Computed values

SiC [#216], sodium interstitial at the Si-core 90-degree Shockley partial, Burgers vector 1/6⟨112⟩, line along ⟨110⟩, glide plane (111), core structure: glide set, with the double-period reconstruction, one defect per 12.3 Å of line; dielectric-dependent r2SCAN hybrid on r2SCAN geometries (remark: the same calculation in r2SCAN missed its lab check in Si); binding energy to the dislocation (positive if they attract, charge +1) 3.23 eV
GaAs [#216], Bi_As substitutional defect in the As core of a pure-edge Lomer dislocation, Burgers vector 1/2⟨110⟩, line along ⟨110⟩, glide plane (001), core structure: 5/7 ring, one defect per 16.0 Å of line; DFT-r2SCAN (remark: this method missed its lab check in Si; the crystal between the cell's cores is strongly sheared); binding energy to the dislocation (positive if they attract, Fermi level 0.24 eV above the valence band) 0.60 eV; binding energy to the dislocation (positive if they attract, Fermi level 0.37 eV above the valence band) 0.60 eV
Ge [Fd-3m], Bi on Ge's site at the perfect screw dislocation, Burgers vector 1/2⟨110⟩, line along ⟨110⟩, core structure: glide set, reconstructed with a double period, one defect per 16.1 Å of line; DFT-r2SCAN (remark: this method missed its lab check in Si; the clean core has a lower form, which was corrected for); binding energy to the dislocation (positive if they attract, charge +1) 0.38 eV
Si [#227], cadmium on the silicon site at the undissociated 60° dislocation, Burgers vector 1/2⟨110⟩, line along ⟨110⟩, glide plane (111), core structure: glide set, with a 5/7 ring and its core atoms paired along the line, one defect per 15.4 Å of line; dielectric-dependent r2SCAN hybrid on r2SCAN geometries (remark: the same calculation in r2SCAN missed its lab check); binding energy to the dislocation (positive if they attract, charge -1) 1.53 eV
InP [#216], P vacancy at the In core of the Lomer dislocation, Burgers vector 1/2⟨110⟩, line along ⟨110⟩, glide plane (001), core structure: 5/7 ring, one defect per 16.7 Å of line; HSE06 on r2SCAN geometries (remark: the same calculation in r2SCAN missed its lab check in Si; includes the potential of a charged line, which depends on the cell; the crystal between the cell's cores is strongly sheared); binding energy to the dislocation (positive if they attract, charge +1) 2.05 eV